Calculated properties

According to r²SCAN, an isolated [100] nanowire with a diameter of 0.48 nm, made of RuAl (Pm-3m, cubic) (modeled as a periodic Al2Ru2 cell of 4 atoms) (remark: this method missed its lab check on elements' work functions) has a work function Φ of 3.98 eV.

According to r²SCAN, a free-standing 0.93 nm diameter [100] nanowire of RuSi (Pm-3m) (16 atoms per repeat, as Ru8Si8) (remark: this method missed its lab check on elements' work functions; magnetic here, unlike the bulk, perhaps spuriously) has a work function Φ of 4.52 eV.